Calculated properties

| Crystal | System | Method | Remark | Initial-state chemical shift of the In 1s binding energy from its mean in the defect-free film [eV] | In 1s binding energy shift in the initial-state approximation, relative to the same atom without the defect [eV] |
|---|---|---|---|---|---|
| amorphous InGaZnO4 of low density (5.53 g/cm³) | In atom (bonded to 5 O; 3.33 Å from the defect) at interstitial H (charge -1; as a hydroxyl; nearest metals In at 2.6 Å, In at 2.7 Å, In at 2.9 Å, Ga at 3.1 Å and In at 3.3 Å) | r2SCAN | not checked against measurements; a learned potential made the glass; metals trap two of the electrons, and in HSE06 such forms are almost never as stable as charge +1; without the cell's charged background, about 0.2 eV higher per unit of positive charge; with the core hole its sign may differ | -0.22 | 0.04 |